First-principles data

Sc$_{3}$Ni$_{4}$P$_{4}$ (No. 12), neutral Ni-on-Sc antisite (Ni$_\text{Sc}$) (6-fold site), 33-atom cell, chemical potentials of the pure elements; MACE-MPA-0 (machine-learned potential); formation energy 3.5 eV
Mg$_{2}$SiO$_{4}$ (magnesium orthosilicate) (No. 70), (001) face, film thickness 10.8 Å; GGA-PBEsol; ionization potential (IP) 6.9 eV
Hg4BiS2Cl5 (P21), Cd substituting for Hg (site 2 of 4), 1 in 8; r²SCAN; cell parameter a 8.096 Å; cell length b 10.67 Å; length of lattice vector c 8.852 Å; mean dopant-site bond length (CN = 2) 2.515 Å; per-atom volume change ΔV/V$_{0}$ 0.014 %
GeCu$_{2}$O$_{4}$ (No. 15), vanadium substitutional on Ge, 1 out of 4; r²SCAN (remark: doubtful); net spin magnetization integrated over the cell 0.000 μB; largest local spin magnetic moment μ$_{spin}$ 0.628 μB
MgNiSi$_{3}$ (No. 107); r²SCAN; cell parameter a 3.814 Å; length of lattice vector c 10.17 Å
Cs$_{2}$RbI$_{3}$ (No. 71); r²SCAN; average electron effective mass 0.36 m0
Hf$_{2}$IrAl$_{8}$ (No. 123); TM; electronic density of states near the Fermi level (within about 0.4 eV) 0.369 states/eV per atom
CdZn3Te4 (Cm), (010) surface, 6.5 Å film; HISS+SOC; theoretical bandgap 2.5 eV
NiPd$_{5}$C$_{2}$ (No. 5); PET-OMat-S (machine-learned potential); atomic volume 13 Å3/atom
Pt2CuGa (P4/mmm); HSE; atomic volume 14 Å3/atom
InMnF3 (Ama2), (010) surface, 13.5 Å film; HISS (remark: not the ground state); ionization potential (IP) 6.0 eV
ordered Ta$_{0.25}$Nb$_{0.75}$Se$_{2}$ (No. 44); r2SCAN+D3(BJ); average bond length from Nb to its 6 closest atoms 2.598 Å